When KInSe2 (I-42d) (+2% biaxial strain in the (001) plane) is calculated with DFT (PBE), the average electron effective mass is 0.27 mₑ.